Calculated properties

ωB97M-V//r2SCAN+rVV10 gives a full inhibitor layer of butyl(dimethylamino)dimethylsilane (bound by SiMe2(nBu)(NMe2) + H* → SiC6H15* + C2H7N) on OH-terminated amorphous Al2O3 (7.2 OH nm⁻²) (1.11 nm² cell, 2.7 molecules per nm²) (remark: r2SCAN+rVV10 missed its lab check on layers' densities and losses; one patch of a glass that a learned potential made; the slab has a lower form) a mean reaction energy per molecule of -1.28 eV and a reaction energy of putting back the most weakly held molecule of -1.33 eV.
r2SCAN+rVV10 predicts that a full inhibitor layer of butanal (bound by butanal → C4H7O* + ½ H2) on bare Mo(110) surface (1.54 nm² cell, 5.9 molecules per nm²) (remark: this method missed its lab check on layers' densities and losses) has a mean reaction energy per molecule of -1.63 eV and a reaction energy of putting back the most weakly held molecule of -0.60 eV.
r2SCAN+rVV10 predicts that a full inhibitor layer of butylphosphonic acid (bound by BuPO3H2 + OH* → PC4H10O3* + H2O) on Cu native-oxide surrogate, Cu2O(100) with 5.6 bridging OH per square nanometer (1.43 nm² cell, 5.6 molecules per nm²) (remark: this method missed its lab check on layers' densities and losses) has a mean reaction energy per molecule of -1.19 eV and a reaction energy of putting back the most weakly held molecule of -1.31 eV.
rev-vdW-DF2//r2SCAN+rVV10 predicts that a full inhibitor layer of imidazole (bound by imidazole → C3H3N2* + H*, opening a bond of the surface) on a-Si3N4 with 4.3 NH2/nm² and 4.3 NH/nm² (1.16 nm² cell, 1.7 molecules per nm²) (remark: r2SCAN+rVV10 missed its lab check on layers' densities and losses; one more molecule would fit; one patch of a glass that a learned potential made; sensitive to the site; the slab has a lower form; this layer may not form) has a mean reaction energy per molecule of -1.16 eV and a reaction energy of putting back the most weakly held molecule of -1.16 eV.
rev-vdW-DF2//r2SCAN+rVV10 gives a full inhibitor layer of imidazole (bound by imidazole → C3H3N2* + ½ H2) on bare W(110) (1.48 nm² cell, 6.1 molecules per nm²) (remark: r2SCAN+rVV10 missed its lab check on layers' densities and losses) a mean reaction energy per molecule of -1.62 eV and a reaction energy of putting back the most weakly held molecule of -1.23 eV.
optB88-vdW//r2SCAN+rVV10 gives a full inhibitor layer of acetylacetone (enol) (bound by Hacac + OH* → C5H7O2* + H2O) on OH-terminated amorphous HfO2 (6.7 OH nm⁻²) (1.19 nm² cell, 3.3 molecules per nm²) (remark: r2SCAN+rVV10 missed its lab check on layers' densities and losses; one patch of a glass that a learned potential made) a mean reaction energy per molecule of -0.64 eV and a reaction energy of putting back the most weakly held molecule of -0.42 eV.
optB88-vdW//r2SCAN+rVV10 gives a full inhibitor layer of pinacolborane (bound by HBpin → BC6H12O2* + ½ H2) on bare Cu(111) surface (1.48 nm² cell, 2.7 molecules per nm²) (remark: r2SCAN+rVV10 missed its lab check on layers' densities and losses) a mean reaction energy per molecule of -0.40 eV and a reaction energy of putting back the most weakly held molecule of -0.47 eV.
rev-vdW-DF2//r2SCAN+rVV10 gives a full inhibitor layer of diethyl sulfide (bound by Et2S → C2H5S* + C2H5*) on TiN(100) (clean surface) (1.78 nm² cell, 2.2 molecules per nm²) (remark: r2SCAN+rVV10 missed its lab check on layers' densities and losses) a mean reaction energy per molecule of -1.12 eV and a reaction energy of putting back the most weakly held molecule of -1.03 eV.
optB88-vdW//r2SCAN+rVV10 gives a full inhibitor layer of butanal (bound by butanal → C4H7O* + ½ H2) on bare Pt(111) surface (1.67 nm² cell, 5.4 molecules per nm²) (remark: r2SCAN+rVV10 missed its lab check on layers' densities and losses) a mean reaction energy per molecule of -1.16 eV and a reaction energy of putting back the most weakly held molecule of -0.82 eV.
rev-vdW-DF2//r2SCAN+rVV10 predicts that a full inhibitor layer of bis(dimethylamino)dimethylsilane (bound by SiMe2(NMe2)2 + H* → SiC4H12N* + C2H7N) on OH-terminated amorphous TiO2 (4.1 OH nm⁻²) (1.46 nm² cell, 2.0 molecules per nm²) (remark: r2SCAN+rVV10 missed its lab check on layers' densities and losses; one patch of a glass that a learned potential made) has a mean reaction energy per molecule of -1.17 eV and a reaction energy of putting back the most weakly held molecule of -1.04 eV.
rev-vdW-DF2//r2SCAN+rVV10 predicts that a full inhibitor layer of pyridine (bound by pyridine → C5H4N* + H*) on amorphous MoO3 with 4.1 OH/nm² (model of the native oxide on Mo) (1.46 nm² cell, 2.0 molecules per nm²) (remark: r2SCAN+rVV10 missed its lab check on layers' densities and losses; its electronic state is in doubt; not fully relaxed; one more molecule would fit; one patch of a glass that a learned potential made; sensitive to the site; some protons have moved; this layer may not form) has a mean reaction energy per molecule of -1.01 eV and a reaction energy of putting back the most weakly held molecule of -0.49 eV.
r2SCAN+rVV10 gives a full inhibitor layer of butylsilane (bound by SiH3(nBu) → SiC4H10* + H2) on bare Ru(0001) surface (1.57 nm² cell, 6.3 molecules per nm²) (remark: this method missed its lab check on layers' densities and losses; some protons have moved) a mean reaction energy per molecule of -2.42 eV and a reaction energy of putting back the most weakly held molecule of -1.90 eV.
HSE06-D3(BJ)//r2SCAN+rVV10 predicts that a full inhibitor layer of isopropanol (bound by iPrOH → C3H7O* + H*, opening a bond of the surface) on OH-terminated amorphous SiO2 (4.1 OH nm⁻²) (1.45 nm² cell, 1.4 molecules per nm²) (remark: r2SCAN+rVV10 missed its lab check on layers' densities and losses; one more molecule would fit; one patch of a glass that a learned potential made; sensitive to the site; the slab has a lower form; this layer may not form) has a mean reaction energy per molecule of -1.29 eV.
ωB97M-V//r2SCAN+rVV10 gives a full inhibitor layer of (dimethylamino)trimethylsilane (bound by SiMe3(NMe2) + H* → SiC3H9* + C2H7N) on hydroxylated rutile SnO2(110), with 4.7 terminal OH and 4.7 bridging OH per nm² (1.29 nm² cell, 2.3 molecules per nm²) (remark: r2SCAN+rVV10 missed its lab check on layers' densities and losses; this layer may not form) a mean reaction energy per molecule of -0.90 eV and a reaction energy of putting back the most weakly held molecule of -0.97 eV.
optB88-vdW//r2SCAN+rVV10 gives a full inhibitor layer of pyridine (bound by pyridine + H* → C5H6N*) on a-WO3 surface (4.1 OH nm⁻²) representing the native oxide of tungsten (1.46 nm² cell, 1.4 molecules per nm²) (remark: r2SCAN+rVV10 missed its lab check on layers' densities and losses; one more molecule would fit; one patch of a glass that a learned potential made; this layer may not form) a mean reaction energy per molecule of -1.33 eV and a reaction energy of putting back the most weakly held molecule of -1.21 eV.
ωB97M-V//r2SCAN+rVV10 predicts that a full inhibitor layer of butanethiol (bound by BuSH + NH2* → C4H9S* + NH3) on Si(100)-(2×1), with one NH2 and one H on each dimer, and every NH2 on the same side of the row (1.18 nm² cell, 3.4 molecules per nm²) (remark: r2SCAN+rVV10 missed its lab check on layers' densities and losses; this layer may not form) has a mean reaction energy per molecule of -0.65 eV and a reaction energy of putting back the most weakly held molecule of -0.61 eV.